Computed values

1. hydroxylated α-Al$_2$O$_3$(0001) substrate with 5.1 × 10¹⁴ terminal and 5.1 × 10¹⁴ bridging OH groups per cm², O atom (bonded to C, and to Al of the surface) of intact adsorbed acetylacetone (enol), coverage 0.73 per nm²: PBEsol ΔSCF on r²SCAN+rVV10 geometries (remark: not checked against measurements; a bond of the surface opens) shift in oxygen 1s binding energy from that of oxygen bonded to carbon in acetylacetone vapor 1.10 eV
2. InAl7N8 (Cm), Mn on In's site, an ordered alloy: HSE06 (remark: less sure for a partly filled d or f shell; the host's gap may be too narrow; this method missed its lab check) (2+/+) defect level above the top of the valence band 0.74 eV, (2+/+) defect level below the bottom of the conduction band 3.80 eV, (+/0) defect level above the top of the valence band 1.33 eV, (+/0) defect level below the bottom of the conduction band 3.21 eV, (0/-) defect level above the top of the valence band 2.21 eV, (0/-) defect level below the bottom of the conduction band 2.33 eV
3. InAlP$_2$, P-4m2 phase, with 1.56% of P replaced by S (3.4 × 10^20 cm^-3), ordered alloy, periodic array of neutral dopants, at the undoped r2SCAN lattice, no spin-orbit coupling: r2SCAN (remark: the same calculation in HSE06 missed its lab check) computed E$_g$(doped) − E$_g$(undoped), taken between host-like band edges -0.017 eV
4. C (Fd-3m), W on C's site, charge -1, 1 unpaired electron: r2SCAN (remark: rough, as its electronic state depends on the k-points) distance between W and its 4 nearest C neighbours 1.87 Å
5. amorphous In-Ga-Zn oxide (In:Ga:Zn = 1:4:1), O atom (bonded to 3 Ga; 3.91 Å from the defect) at an O vacancy (charge +2; the missing O was bonded to 1 In and 2 Ga; nearest metals In at 1.8 Å, Ga at 2.2 Å, Ga at 2.5 Å, In at 3.2 Å and Ga at 3.5 Å): LAK on r²SCAN geometries (remark: such values missed their lab check; a learned potential made the glass; includes a lasting rearrangement of the glass) ¹⁷O quadrupolar coupling constant C_Q 4.55 MHz
6. monoclinic Ga$_2$O$_3$, O$_{i}$–Ti$_{Ga}$ center, charge 0, spin 1/2, on the Ga site with 6 O at a mean 2.00 Å, about C1 symmetry, nucleus: Ga with 6 O at 1.88 to 2.14 Å, 3.35 Å from the atom with the most spin: r²SCAN on HSE06 geometries (remark: this charge is never the stable one) C$_Q$(⁶⁹Ga) -19.6 MHz, spin density integrated over the atom's Voronoi cell -0.001 electrons
7. interstitial H in amorphous In-Mg-O with an In/Mg atomic ratio of 5/1, 145-atom sample no. 4, Fermi level at the conduction band minimum, against ½H2: HISS (remark: a learned potential made the glass; not checked against measurements; includes a lasting rearrangement of the glass) formation energy at the energetically preferred site for a hydroxyl beside a pair of trapped electrons, net charge -1 0.04 eV
8. 1L SnSiSeTe (SnS-type, top Si/Se, bottom Sn/Te), in a form that is relaxed from a start with the two planes slid opposite ways, and the metals close together between the chalcogens, on the polar form's lattice: PBEsol (remark: not checked against measurements; the gap closes away from the polar form, so it's sensitive to the k-mesh) energy difference ΔE relative to the polar phase -442.27 meV per 4-atom cell